Simulation summary

[r2SCAN+rVV10] PbHg₂SeTe₂ (P3m1): volume = 28.0 A^3/atom
[DFT (PBEsol)] FrInO₂ (I4̄2d), -1% [100] uniaxial strain: volume = 21.3 A^3/atom
[r2SCAN+D3(BJ)] SnCl₃ (C2/m), 4 GPa (remark: doubtful: the cells may differ in a second way, such as a distortion that only some of them made, so their differences needn't come from the stated change): volume = 24.8 A^3/atom
[DFT (PBEsol)] GeSi7 (Cm): volume = 20.4 A^3/atom
[r2SCAN meta-GGA] MgZn₄Se₂Te₃ (R3m), +2% [11̄00] uniaxial strain: volume = 27.3 A^3/atom
[r2SCAN+SOC] SrCuAl₃ (Fmm2): volume = 20.2 A^3/atom
[r2SCAN+rVV10] Ag₂CdSe₄ (I4₁/a), 2 GPa (remark: doubtful: the cell's symmetry or starting geometry may have kept it from a lower structure): volume = 21.9 A^3/atom
[r2SCAN+SOC] Ta₂WCN₂ (Pm): volume = 11.3 A^3/atom